crystal & space group & functional & relative total energy (Pmmn phase taken as zero) [meV atom⁻¹] \\
\hline
ordered Mg₀.₅Zn₀.₅O & P3m1 & DFT-LDA & 15.03 \\